Calculated properties

r²SCAN+rVV10 run on AcCuTeS (P21/c) finished: density = 7.48 g/cm³, energy above competing phases = -10 meV/atom, cohesive energy = 4.91 eV/atom
DFT (r2SCAN) run on InTiMo2O6 (Amm2) finished: density = 5.25 g/cm³, energy above competing phases = 148 meV/atom, cohesive energy = 5.66 eV/atom, states at Fermi level = 0.40 per eV per atom
DFT (r2SCAN) run on Nb9Ga4C8 (R-3m) finished: density = 7.34 g/cm³, energy above competing phases = 19 meV/atom
DFT (r2SCAN) run on Ni3Ta7O20 (Cmmm) finished: density = 8.61 g/cm³, energy above competing phases = 31 meV/atom, cohesive energy = 6.93 eV/atom, states at Fermi level = 0.15 per eV per atom
DFT (r2SCAN) run on BaSc3InO2 (P4/nmm) finished: density = 4.88 g/cm³, energy above competing phases = 123 meV/atom, cohesive energy = 5.11 eV/atom, states at Fermi level = 0.52 per eV per atom
DFT (r2SCAN) run on NaMgZnBeScSe5 (P1) finished: density = 4.36 g/cm³, energy above competing phases = 45 meV/atom, cohesive energy = 3.82 eV/atom
DFT (r2SCAN) run on Hf3Ti5V (P-62m) finished: density = 8.07 g/cm³, energy above competing phases = 43 meV/atom, cohesive energy = 5.21 eV/atom, states at Fermi level = 0.82 per eV per atom
r²SCAN+D4 run on HfTiTe (P4/nmm) finished: density = 8.40 g/cm³, energy above competing phases = 38 meV/atom, states at Fermi level = 0.43 per eV per atom